DFT results

crystal, symmetry, case, functional, remark, result
"germanium-doped cubic BN (space group F-43m), 1.56% N-site substitution, 1.3×10²¹ cm⁻³", -, "periodic doping, neutral charge state, lattice vectors held at pristine r2SCAN values, 3m symmetry at the dopant, SOC off", TASK on r2SCAN geometries, "not checked against measurements; another form is close in energy, and other methods may prefer it", impurity scattering potential for holes (rms matrix element times cell volume) at q = 0.75 Å⁻¹ and 0.30 eV from the valence band edge 16 eV Å³
SiClN(CH3)2* dissociation to SiN(CH3)2* and Cl* on NiSi(010) with mixed Ni/Si termination (indexed with b < a < c), -, -, r2SCAN+rVV10//rev-vdW-DF2, the same calculation in rev-vdW-DF2 missed its lab check, energy barrier for the surface reaction from the adsorbed initial state 0.81 eV
Ga-Zn-O in the amorphous phase (Ga:Zn at. ratio 1:5), -, "O atom (bonded to 1 Ga and 3 Zn; 2.60 Å from the defect) at an O vacancy holding one H (charge +1; as H on metal; the missing O was bonded to 1 Ga and 3 Zn; nearest metals Zn at 1.9 Å, Ga at 2.0 Å, Zn at 2.0 Å, Zn at 2.4 Å and Zn at 3.1 Å)", DFT-r2SCAN, "not checked against measurements; a learned potential made the glass; without the cell's charged background, about 0.2 eV higher per unit of positive charge; with the core hole its sign may differ", initial-state oxygen 1s core-electron binding energy minus its mean value in the film without defects -0.42 eV; change in the atom's initial-state O 1s binding energy on introducing the defect -0.29 eV
wurtzite AlN, P63mc, "C on N's site next to a vacancy of N, charge +2, Cs symmetry", HSE06 at r2SCAN's lattice, -, "interatomic distance d_C–Al from the defect C, averaged over 2 adjacent Al atoms 1.874 angstrom"
fcc Ir Σ9 (221)[1-10] symmetrical tilt grain boundary with Ti impurity, -, A = 0.89 nm² per solute, DFT-r2SCAN, only its sign was checked against measurements, "ΔW_sep per solute atom (Rice-Wang), solute at the most stable site of either fracture surface, negative for embrittlement -0.35 eV; change in work of separation per area, solute in the most favourable surface site on either side of the fracture -0.06 J m-2"
hydroxylated anatase TiO2(001) slab with 4.7 terminally bound OH per nm² of surface, -, "Cl atom (bonded to Al; accepting an H bond from O) of intact adsorbed AlMe2Cl, adsorbate coverage of 0.78 per nm²", r2SCAN ΔSCF on r2SCAN+rVV10 geometries, "its lab check passed, but had no case like this; the real surface's full reconstruction is left out; at best metastable, as a reacted form is lower", "Cl 2p3/2 core-level binding energy (CLBE, from the surface's pre-adsorption vacuum level, aligned to one measured peak) 203.76 eV"
reaction Rh(EtCp)(chd)* → Rh(chd)* + (EtCp)* on Rh(211) precovered with 7.3 CO per nm², -, "1.78 nm² cell, chd: 1,3-cyclohexadiene", harmonic transition-state theory on optB88-vdW//rev-vdW-DF2, "the same calculation in rev-vdW-DF2 missed its lab check on clean surfaces' barriers; the barrier may be far too high, as the path may not begin at the reactant's lowest pose; a lower path may have been missed; may be too fast, as any rise to the separated fragments isn't counted", log10 of the rate constant of the forward reaction in s⁻¹ at 200 °C -7.7; log10 of the rate constant of the forward reaction in s⁻¹ at 300 °C -4.3; log10 of the rate constant of the forward reaction in s⁻¹ at 400 °C -1.9; decadic logarithm of the reactive sticking coefficient at 300 °C in the absence of blocking by the layer 0.0
the aqueous cleavage of the Ge-Si bond of Ge(SiH3)(OH)2-SiH3 (a cluster model of SiGe) by HF2⁻, -, "6 further explicit waters, etchant at 1 mol/L, associative path", PBE0-D3(BJ)/SMD//B3LYP-D4, this method missed its lab check; ωB97M-V's barriers for Ge and SiGe are far above those from measured etch rates, "ΔG‡(25 °C, largest rise from reactants or any earlier minimum) 131.0 kJ/mol; log10 of the pseudo-first-order Eyring rate constant per bond in s⁻¹ at 25 °C and 1 mol/L etchant -10.2"
clean TiN(100) slab, -, "surface Ti atom (bonded to 5 N, and to Si of the adsorbate; level with the adsorbate-free surface's top heavy atom) beside intact adsorbed SiH3, adsorbate coverage of 0.86 per nm²", r2SCAN ΔSCF on r2SCAN+rVV10 geometries, "its lab check passed, but had no case like this", ΔBE(Ti 2p3/2) vs. the substrate peak 0.13 eV; initial-state Ti 2p3/2 chemical shift referenced to the substrate signal 0.13 eV; relaxation contribution to the Ti 2p3/2 chemical shift with respect to the substrate peak 0.00 eV
tetragonal CuAl2, No. 140, "C16 phase, under uniaxial tensile stress along [110]", RPBE, not checked against measurements; the functionals may not fail in the same way; in r2SCAN an instability sets in before the peak, engineering strain at the peak of the tensile stress–strain curve 13.7 %
amorphous In-Ga oxide (In:Ga = 3:1), -, "In atom (with a share of the trapped electrons; neighbours O at 2.06, 2.09, 2.11 and 2.25 Å; nearest metal In at 2.85 Å; 6.52 Å from the defect) at interstitial H (charge -1; as a hydroxyl; nearest metals In at 2.5 Å, In at 2.5 Å, In at 2.6 Å, In at 2.8 Å and In at 3.2 Å)", DFT-r2SCAN, "such values missed their lab check, which had only other elements; a learned potential made the glass; metals trap two of the electrons, and in HSE06 such forms are almost never as stable as charge +1; includes a lasting rearrangement of the glass", ¹¹⁵In NMR quadrupolar coupling parameter C_Q -255 MHz; ηQ 0.43
"layered hexagonal AlN co-doped with 8.33 cat% B and 8.33 cat% Y, held flat", -, "fully relaxed, single Al40B4Y4N48 SQS", DFT (LDA), not checked against measurements, ΔE relative to wurtzite 238.3 meV per formula unit
"short-circuited CoSi2/o-Hf0.5Zr0.5O2/CoSi2 heterostructure (polar Pca2_1 phase, Si-terminated electrodes, all layers (001)-oriented)", -, "8 cation planes thick, ordered alloy, fluorite-type CoSi2 strained to fit the film, abrupt single-domain model, polarization counted from cubic fluorite, with 1/2 H added for each outermost cation at its top interface, polarized away from the top interface", PBEsol on r2SCAN+rVV10 geometries, not checked against measurements; the electrode is strained by up to 5.1%, "shift in the top-electrode electron injection barrier, referenced to the stoichiometric interface -0.17 eV"
ZnS, F-43m, "in tension along [110], other stresses relaxed", DFT-r2SCAN, -, transverse strain along [001] at 1% tensile strain -0.6 %; transverse strain along [001] at 2.5% tensile strain -1.6 %; transverse strain along [001] at 5% tensile strain -3.2 %; transverse strain along [001] at 7.5% tensile strain -4.9 %; transverse strain along [001] at 10% tensile strain -6.7 %; transverse strain along [001] at 12.5% tensile strain -8.5 %
clean RuAl(110) slab, -, "C atom (in C14H17Ru; bonded to H, 2 C and Ru, and to Ru of the surface) of reacted Ru(EtCp)2 (split into C14H17Ru (on Al and Ru) and H (on Ru)), adsorbate coverage of 1.00 per nm²", PBEsol ΔSCF on r2SCAN+rVV10 geometries, not checked against measurements; other products may be lower, "core-level C 1s binding-energy shift (relative to C bonded to H, 2 C and Ru in gaseous Ru(EtCp)2, the lower in binding energy of 2 such, after adding the adsorbate-free surface's work function) -0.55 eV"
"β-phase Si3N4(0001) with mixed surface termination, 6.0 NH2 plus 6.0 NH per nm²", -, "etch step (*N)2SiF2 + HF(g) + HF(g) → (*N)SiF3 + *NH + HF(g) (HF breaking the Si-N back bond, with a second HF as the proton's relay; once the site has reacted with 1 HF; the site also has a dative bond to *NH2), 1.50 nm^2 surface supercell", transition-state theory on ωB97M-V//r2SCAN+rVV10, r2SCAN+rVV10 missed its lab check on barriers; a barrierless path may exist; a higher saddle may lie on the way; a lower path may exist; the saddle covers only a later part of the step, "log10 of the rate coefficient in s⁻¹ for crossing the activation barrier from the adsorbed state, 25 °C -5.9; log10 of the rate coefficient in s⁻¹ for crossing the activation barrier from the adsorbed state, 250 °C 2.0; log10 of the rate coefficient in s⁻¹ for crossing the activation barrier from the adsorbed state, 600 °C 6.3"
CoCp2 adsorbed on bare Cu2O(111), -, "molecular adsorption, coverage 0.81 nm⁻²", RPBE-D3//r2SCAN+rVV10, "not checked against measurements; partly dissociated, with a bond stretched by over 18%; a dense layer's value rather than a lone molecule's; the surface is metastable, as it has a lower form", "electronic adsorption energy ΔE_ads, exothermic negative -1.66 eV"
antiparallel bilayer of CdI2-type ZnCl2 on PtS2 in AbC CbA stacking, -, "stacking listed bottom to top, anions in uppercase, layers strained to a common in-plane lattice constant", optB86b-vdW, not checked against measurements, E_tot − E_tot(AbC AcB stacking) 60.16 meV per unit cell; interlayer gap Δz between the interfacial atomic planes 3.626 angstrom; potential step ΔV (upper minus lower vacuum) 84.7 mV
Mo(110) (clean), -, "band of the bend of OH bonded to three Mo (the lower in wavenumber of 2 such; one mode per cell) at the reacting site before the step OH* → O* + H* (earlier: OH is adsorbed alone), supercell cross-section 1.1 nm²", r2SCAN+rVV10, such values missed their lab check in r2SCAN+rVV10, harm. freq. 553 cm⁻¹; harmonic vibrational frequency upon H-to-D isotopic substitution 430 cm⁻¹
C on O's site near the interface of amorphous SiO2 on amorphous InGaZnO4, -, 6.4 Å into the amorphous InGaZnO4 from interface 2, DFT-HSE06, one site in one model; the glass itself may hold the carrier; includes a wider rearrangement of the stack; an unsure charge correction; its depth differs with its charge; this method missed its lab check, (+6/+4) charge transition level above the a-InGaZnO4 VBM 2.41 eV
amorphous In-Ga-Zn oxide (In:Ga:Zn = 1:2:1), -, "O atom (bonded to 2 In and 1 Zn; 3.22 Å from the defect) at an O vacancy (charge +2; the missing O was bonded to 2 Ga and 2 Zn; nearest metals Ga at 2.1 Å, Zn at 2.2 Å, Zn at 2.5 Å, Ga at 2.6 Å and Ga at 3.4 Å)", DFT-r2SCAN, "not checked against measurements; a learned potential made the glass; without the cell's charged background, about 0.2 eV higher per unit of positive charge; with the core hole its sign may differ", initial-state oxygen 1s core-electron binding energy minus its mean value in the film without defects -0.32 eV; change in the atom's initial-state O 1s binding energy on introducing the defect 0.32 eV
"H-saturated Si(100)-(2×1) dimer surface, one H per dimer atom", -, "reaction Si-H* + V(NMe2)4 → Si-V(NMe2)3* + HNMe2 (ligand exchange on a hydrogen-ended surface), periodic surface cell, 1.18 nm²", rev-vdW-DF2//r2SCAN+rVV10, not checked against measurements; a lower path may exist, "forward reaction barrier from the adsorbed state 0.70 eV; saddle-point energy relative to the separated reactants 0.09 eV; backward barrier from the adsorbed products 0.19 eV; maximum uphill energy along the full pathway through desorption, from any state to any later one 0.70 eV"
bixbyite In2O3, Ia-3, "Si on In's site next to Si on In's site, in its lowest form at each charge", DFT-HSE06, not checked against measurements, "relaxation volume of the defect with charge +2, electron chemical potential at the VBM -17.6 Å^3; Ω_rel for q = +2 with EF at the conduction-band minimum -5.7 Å^3; minimum dE_f/dε over defect orientations for biaxial tensile strain in the (001) plane, q = +2, EF at the VBM 80 meV/%; biaxial strain coefficient of the defect formation energy ((001) plane, tensile positive), highest value over all orientations, charge state +2, Fermi energy at the valence-band edge 292 meV/%; lowest slope of formation energy vs. tensile strain among defect orientations, uniaxial stress along [110], charge +2, Fermi level at the valence band maximum -31 meV/%; max. dE_f/dε over orientations (uniaxial stress ∥ [110], tensile ε > 0, q = +2, EF = E_VBM) 125 meV/%"
Si-site N complexed with H in the vicinity of the Si(001)–Si4O5N2 interface, -, "d_int = 2.1 Å (in Si, from interface #1)", DFT-HSE06, one site in one model; includes a wider rearrangement of the stack; the defect moves or rebonds away from this site; its rebonding leaves an atom further out short of a bond; its depth differs with its charge; not checked against measurements, "E_bind of H (isolated-atom reference, positive = stable against loss of the atom), same charge -1 with and without the atom 2.11 eV"